First-principles data

SevenNet-l3i5 (machine-learned potential) predicts that the (100) face of Rh2Pd13 intermetallic [P-1] (9.0 Å thick layer) has a specific surface energy of 1.24 J/m2.
PET-MAD-S 1.6 (machine-learned potential) predicts that Be at the Si position (Be(Si)) in Ti3C2Si [P6_3/mmc] (1 in every 8 substituted) has a substitution energy of 1.41 eV.
AM05 gives CsIF6 [R-3] (remark: doubtful: it includes the strain energy of another functional's geometry) a formation energy of -1.92 eV atom⁻¹.
BEEF-vdW predicts that the (001) face of calcium diselenite [C2/c] (5.4 Å thick layer) has an electron affinity χ of 2.79 eV.